A neutral S-on-As antisite in a sheet of AsSbSTe2 (under +1.5% of biaxial strain in its plane, 35-atom cell) was studied in DFT (PBEsol) (remark: doubtful), where its vacuum work function equals 5.59 eV. Within DFT (PBE), the HfMoN₂(112̄0) surface [P6̄m2] (7.3 Å film) is found to have a vacuum work function of 4.08 eV. Within DFT (PBEsol), the CaF2-type PtAl₂(111) surface (6.8 Å film) is found to have a vacuum work function of 4.16 eV. The (010) surface of MnVP2 [Pmn21] (15.8 Å film) was studied in DFT (PBE) (remark: doubtful), where its vacuum work function equals 4.58 eV. Within DFT (PBEsol), the In₂AlAs₂Sb(010) surface [Imm2] (6.5 Å film) (remark: doubtful) is found to have a vacuum work function of 4.68 eV. Within DFT-LDA, the PtNiAl₃(112̄0) surface [P3m1] (8.2 Å film) is found to have a vacuum work function of 4.92 eV. Within DFT (PBE), the Cu3Au-type ZrIr₃(111) surface (13.8 Å film) is found to have a vacuum work function of 4.68 eV. Within DFT (PBE), the (010) surface of PtPdGeSi [Pmc21] (18.5 Å film) is found to have a vacuum work function of 4.67 eV. Within DFT-LDA, the TiNbO₄(100) surface [Cmmm] (6.6 Å film) is found to have a vacuum work function of 5.02 eV. the eta-AuSn₄(001) surface [Ccce] (9.8 Å film) was studied in optB88-vdW, where its vacuum work function equals 4.37 eV. Within DFT (PBE), a (112̄0)-oriented slab of VTaC₂ (about 9 Å thick ({110} on the underlying cubic axes), with Hf for the outermost V) is found to have a vacuum work function of 3.70 eV. Within HSE03, a two-dimensional structure of GeYSbTe₄ (remark: doubtful: the step to a band edge, which was taken from another method's bands, may not hold here) is found to have a vacuum work function of 3.47 eV. A (100)-oriented slab of CaPd₂As₂ (about 9 Å thick (on the ordered crystal's own axes), with Si for the outermost As) was studied in DFT (PBE), where its vacuum work function equals 4.09 eV. Within r2SCAN meta-GGA, Bi substituting for Te in a sheet of Hf3S2Se2Te2 (1 in 6) (remark: doubtful) is found to have a vacuum work function of 5.23 eV. the CuZn(101̄0) surface [R3̄m] (5.3 Å film) was studied in DFT (PBEsol), where its vacuum work function equals 4.37 eV. Within DFT (PBE), a two-dimensional structure of TaTiS₂Se₂ [C2/m] (1 layer) is found to have a vacuum work function of 5.17 eV.